[transition-state theory on r2SCAN+rVV10] amorphous HfO₂ surface with an OH density of 6.7 nm⁻², reaction C3H9OSi* + H2O → C3H10OSi + OH* at a full inhibitor layer of chlorotrimethylsilane (bound by SiMe3Cl + H* → SiC3H9* + HCl; 2.5 per nm²), surface cell area 1.19 nm², p = 10 Pa (remark: this method missed its lab check on layers' densities and losses; one patch of a glass that a learned potential made): log10 of the rate constant of desorption of the gaseous product in s⁻¹ (250 °C) = 11.8, log10 of the reaction probability per collision (250 °C) = -4.7
[transition-state theory on r2SCAN+rVV10] amorphous SiO2 with 4.1 OH per nm², reaction O-H* + Ru(EtCp)2 → O-Ru(EtCp)* + EtCpH (Ru(EtCp)2 = bis(ethylcyclopentadienyl)ruthenium) at a full inhibitor layer of (3-aminopropyl)triethoxysilane (bound by APTES + H* → SiC7H18NO2* + C2H6O; 1.4 per nm²), less one molecule per cell,, 1.45 nm² cell, gas at 10 Pa (remark: not checked against measurements; one patch of a glass that a learned potential made; the slab has a lower form; with estimated vibrations): log10 of the rate constant of desorption of the gaseous product in s⁻¹ (250 °C) = 3.0, log10 of the forward rate per site in s⁻¹, ignoring the reverse reaction (250 °C) = -15.8
[transition-state theory on r2SCAN+rVV10] amorphous TiO₂ surface with an OH density of 4.1 nm⁻², reaction O-H* + TiCl4 → O-TiCl3* + HCl at a full inhibitor layer of bis(dimethylamino)dimethylsilane (bound by SiMe2(NMe2)2 + H* → SiC4H12N* + C2H7N; 2.0 per nm²), less one molecule per cell,, surface cell area 1.46 nm², p = 10 Pa (remark: not checked against measurements; one patch of a glass that a learned potential made; with estimated vibrations): log10 of the rate constant of desorption of the gaseous product in s⁻¹ (250 °C) = 11.1, log10 of the reaction probability per collision (250 °C) = -0.3
[transition-state theory on r2SCAN+rVV10] amorphous Ta₂O₅ surface with an OH density of 4.7 nm⁻², reaction C3H9OSi* + H2O → C3H10OSi + OH* at a full inhibitor layer of (dimethylamino)trimethylsilane (bound by SiMe3(NMe2) + H* → SiC3H9* + C2H7N; 3.9 per nm²), surface cell area 1.27 nm², p = 10 Pa (remark: this method missed its lab check on layers' densities and losses; one patch of a glass that a learned potential made; the slab has a lower form): log10 of the rate constant of desorption of the gaseous product in s⁻¹ (250 °C) = 10.6, log10 of the reaction probability per collision (250 °C) = -4.6
[transition-state theory on r2SCAN+rVV10] amorphous Al₂O₃ surface with an OH density of 7.2 nm⁻², reaction C4H11O3Si* + H* → Si(nBu)(OH)3 at a full inhibitor layer of butyltrihydroxysilane (bound by Si(nBu)(OH)3 + OH* → SiC4H11O3* + H2O; 3.6 per nm²), supercell area of 1.11 nm² (remark: this method missed its lab check on layers' densities and losses; one patch of a glass that a learned potential made; the slab has a lower form; with estimated vibrations): log10 of the rate constant of desorption of the gaseous product in s⁻¹ (250 °C) = 1.3
[transition-state theory on r2SCAN+rVV10] amorphous Si₃N₄ with 4.3×10¹⁴ cm⁻² NH₂ and 4.3×10¹⁴ cm⁻² NH, reaction CH3O3S* + H2 → MeSO3H + H* at a full inhibitor layer of methanesulfonic acid (bound by MeSO3H + NH2* → CH3SO3* + NH3; 3.4 per nm²), surface cell area 1.16 nm², p = 10 Pa (remark: this method missed its lab check on layers' densities and losses; its edge-sharing tetrahedra may be unusually reactive; one patch of a glass that a learned potential made; the slab has a lower form): log10 of the rate constant of desorption of the gaseous product in s⁻¹ (250 °C) = 10.8, log10 of the reaction probability per collision (250 °C) = -23.5
[transition-state theory on r2SCAN+rVV10] Cu native-oxide surrogate, Cu₂O(100) with 5.6 bridging OH per square nanometer, reaction Ru(EtCp)2 → C14H17Ru* + H* (by C-H scission, and then H2O leaves to the gas; Ru(EtCp)2 = bis(ethylcyclopentadienyl)ruthenium) at a full inhibitor layer of acetylacetone (enol) (bound by Hacac + OH* → C5H7O2* + H2O; 2.8 per nm²), surface cell area 1.43 nm², p = 10 Pa (remark: not checked against measurements; with estimated vibrations): log10 of the rate constant of desorption of the gaseous product in s⁻¹ (250 °C) = 1.8, log10 of the forward rate per site in s⁻¹, ignoring the reverse reaction (250 °C) = -20.9
[transition-state theory on HSE06-D3(BJ)//r2SCAN+rVV10] Ge(100)-(2×1):H with one H per dimer atom, reaction Ge-H* + SiH3Me → Ge-SiH2Me* + H2 (SiH3Me = methylsilane), surface cell area 1.28 nm², p = 10 Pa (remark: not checked against measurements; other bonds change too): log10 of the rate constant of desorption of the gaseous product in s⁻¹ (250 °C) = 12.5
[transition-state theory on HSE06-D3(BJ)//r2SCAN+rVV10] Si0.5Ge0.5(100)-(2×1), with one H on each dimer atom, reaction Si-H* + aniline → Si-NHPh* + H2, 1.22 nm² cell, gas at 10 Pa (remark: not checked against measurements; one random arrangement of the alloy): log10 of the rate constant of desorption of the gaseous product in s⁻¹ (250 °C) = 12.7
[transition-state theory on optB88-vdW//r2SCAN+rVV10] amorphous WO3 with 4.1 OH per nm² (a model of tungsten's native oxide), reaction Mo(CO)6 → Mo(CO)5* + CO, 1.46 nm² cell, gas at 10 Pa (remark: not checked against measurements; one patch of a glass that a learned potential made): log10 of the rate constant of desorption of the gaseous product in s⁻¹ (250 °C) = 12.9
[transition-state theory on optB88-vdW//r2SCAN+rVV10] amorphous InGaZnO4 with 6.9 OH per nm², reaction [C4H9S]* + Hf(NMe2)4 → NMe2* + [C4H9S]Hf(NMe2)3 (Hf(NMe2)4 = tetrakis(dimethylamido)hafnium) at a full inhibitor layer of butanethiol (bound by BuSH + OH* → C4H9S* + H2O; 5.2 per nm²), 1.16 nm² cell, gas at 10 Pa (remark: not checked against measurements; one patch of a glass that a learned potential made; the separated products may be too high; the slab has a lower form; with estimated vibrations): log10 of the rate constant of desorption of the gaseous product in s⁻¹ (250 °C) = 11.8
[transition-state theory on r2SCAN+rVV10] bare TiN(100), reaction C5H7O2* + H2 → Hacac + H* at a full inhibitor layer of acetylacetone (enol) (bound by Hacac → C5H7O2* + ½ H2; 3.4 per nm²), 1.78 nm² cell, gas at 10 Pa (remark: this method missed its lab check on layers' densities and losses): log10 of the rate constant of desorption of the gaseous product in s⁻¹ (250 °C) = 8.3, log10 of the reaction probability per collision (250 °C) = -17.8